According to r2SCAN ΔSCF on HSE06 geometries, an O atom (bonded to 2 Si at 1.63 to 1.64 Å with an angle of 132°; 6.9 Å from the defect's centre; 6.0 Å into the amorphous SiO2 from the interface) at interstitial H (charge -1; 3.0 Å into the amorphous SiO2 from the interface) in a stack of bilayer of a-HfO2 on top of a-SiO2 (remark: atoms' shifts narrowly missed their lab check; one small model of the interface; includes a wider rearrangement of the stack; includes this model's interface dipole) has an oxygen 1s binding energy minus its average over the interior of the amorphous HfO2 lacking the defect of 1.69 eV.
At the r2SCAN ΔSCF level, an O atom (of a hydroxyl; neighbours Ga at 2.02 Å (which has 5 O), Zn at 2.19 Å (5 O), In at 2.34 Å (4 O); H at 0.973 Å; 0.97 Å from the defect) at interstitial H (charge -1; as a hydroxyl; nearest metals Zn at 2.6 Å, Ga at 2.6 Å, In at 2.8 Å, Ga at 2.9 Å and Zn at 3.3 Å) in amorphous In-Ga-Zn oxide (In:Ga:Zn = 3:2:1) (remark: a learned potential made the glass; metals trap two of the electrons, and in HSE06 such forms are almost never as stable as charge +1; includes a lasting rearrangement of the glass; without the cell's charged background, about 0.2 eV higher per unit of positive charge) shows an oxygen 1s core-level binding energy minus its mean value in the film without defects of 1.04 eV.